DFT results

At the HSE06 on r²SCAN geometries level, an O atom (bonded to 3 Ga; 2.80 Å from the defect) at an O vacancy with one H 2.1 Å away (charge -1; as H on metal; the missing O was bonded to 3 Ga; the metals nearest to the vacant site are Ga at 1.5 Å, Ga at 1.7 Å, Ga at 2.5 Å, Ga at 3.5 Å and Zn at 3.5 Å) in amorphous Ga-Zn oxide (Ga:Zn = 5:1) (remark: such values missed their lab check; a learned potential made the glass; metals trap two of the electrons) shows a ¹⁷O quadrupole coupling C_Q (eQV_zz/h) of 4.32 MHz.
At the HSE06 on r²SCAN geometries level, an O atom (bonded to 2 Ga; to 2 Ga and 1 Zn without the defect; 2.90 Å from the defect) at interstitial H (charge -1; as H on metal; nearest metals Zn at 1.7 Å, Zn at 1.7 Å, Zn at 3.2 Å, Ga at 3.3 Å and Ga at 3.3 Å) in amorphous Ga-Zn oxide (Ga:Zn = 1:1) (remark: such values missed their lab check; a learned potential made the glass; usually not the lowest form at this charge) shows a ¹⁷O quadrupole coupling C_Q (eQV_zz/h) of 4.61 MHz.
At the HSE06 on r²SCAN geometries level, an O atom (bonded to 1 In, 1 Ga and 1 Zn; 3.74 Å from the defect) at an O vacancy with one H 2.6 Å away (charge -1; as H on metal; the missing O was bonded to 1 In and 2 Ga; the metals nearest to the vacant site are Ga at 1.4 Å, In at 1.9 Å, Ga at 2.1 Å, Zn at 3.1 Å and Ga at 3.4 Å) in a-InGaZnO (In:Ga:Zn = 1:4:1) (remark: such values missed their lab check; a learned potential made the glass; metals trap two of the electrons, and in HSE06 such forms are almost never as stable as charge +1) shows a ¹⁷O quadrupole coupling C_Q (eQV_zz/h) of 5.74 MHz.
At the r2SCAN level, an O atom (bonded to 3 In; 2.77 Å from the defect) at an O vacancy holding two H (charge 0; as two H on metals; the missing O was bonded to 3 In and 1 Zn; nearest metals In at 2.0 Å, In at 2.1 Å, In at 2.4 Å, Zn at 2.7 Å and In at 3.3 Å) in amorphous In-Zn oxide (In:Zn = 2:1) (remark: such values missed their lab check; a learned potential made the glass) shows a ¹⁷O quadrupole coupling C_Q (eQV_zz/h) of 4.90 MHz and an electric field gradient asymmetry parameter of 0.79.
According to r2SCAN, an O atom (bonded to 1 Ga and 2 Zn at 1.82 to 1.98 Å) in amorphous Ga-Zn oxide (Ga:Zn = 2:1) (defect-free, quenched sample 3) (remark: such values missed their lab check; a learned potential made the glass) has a ¹⁷O quadrupole coupling C_Q (eQV_zz/h) of 4.82 MHz and an electric field gradient asymmetry parameter of 0.55.
At the r2SCAN level, an O atom (bonded to 1 In and 2 Ga at 1.83 to 2.12 Å) (the higher in coupling of 2 such) in a-InGaO (In:Ga = 1:2) (defect-free quenched configuration #8) (remark: such values missed their lab check; a learned potential made the glass) shows a ¹⁷O quadrupole coupling C_Q (eQV_zz/h) of 6.24 MHz and an electric field gradient asymmetry parameter of 0.19.
At the LAK on r²SCAN geometries level, an O atom (bonded to 4 In; 3.99 Å from the defect) at interstitial H (charge -1; as H on metal; nearest metals In at 2.0 Å, In at 2.0 Å, Ga at 3.0 Å, Ga at 3.2 Å and In at 3.5 Å) in a-InGaO (In:Ga = 2:1) (remark: such values missed their lab check; a learned potential made the glass; usually not the lowest form at this charge; includes a lasting rearrangement of the glass) shows a ¹⁷O quadrupole coupling C_Q (eQV_zz/h) of 2.37 MHz.
At the r2SCAN level, an O atom (bonded to 1 In and 2 Zn at 1.89 to 2.06 Å) in a-InGaZnO (In:Ga:Zn = 3:2:1) (defect-free quenched configuration #3) (remark: such values missed their lab check; a learned potential made the glass) shows a ¹⁷O quadrupole coupling C_Q (eQV_zz/h) of 6.31 MHz and an electric field gradient asymmetry parameter of 0.36.